[AM05] wurtzite GaP (P6₃mc), -1.5% biaxial strain parallel to (0001), zero out-of-plane strain: m_h* (harmonic average over directions) = 0.257 m_e [observed: unstrained GaP (zincblende, F-43m): hole mass 0.5 m_e (300 K)]
[PBEsol] trigonal HfGe₂SiO₈ (P3), +2.4% biaxial strain parallel to (0001): m_h* (harmonic average over directions) = 2.815 m_e, E(ε) − E(0) = 3.014 meV per atom, mean biaxial stress (tension positive) = 1.064 GPa
[r²SCAN] tetragonal SnZrBa₂O₆ (P4/mmm), -1.2% biaxial strain parallel to (001) (remark: doubtful): m_h* (harmonic average over directions) = 1.474 m_e
[PBE+U] Ta3NbO10 (Pm): m_h* (harmonic average over directions) = 1.990 m_e